Computed values

According to ωB97M-V/SMD//B3LYP-D4, the second transition state in the aqueous cleavage of the Ge-S bond of Ge(OH)3-SGeH3 (a cluster model of sulfur-passivated germanium) by HF with H3O⁺ (3 further explicit waters, etchant at 1 mol/L, its parts already together, associative path; at this point: H transfer) has a Wiberg bond index of the Ge–S bond to the leaving group of 0.59, an IAO charge on the central Ge atom of 1.63 e and an IAO charge on the leaving S of -0.31 e.